DFT results

When Al6PdCa in P4/mmm (biaxially strained by -1.6% in the (001) plane) is calculated with PBEsol, the theoretical Eg is 0.00 eV.
We ran r2SCAN on Ga3AlBa2Te8 in P-42m and found that its formation energy per atom is -0.99 eV atom⁻¹.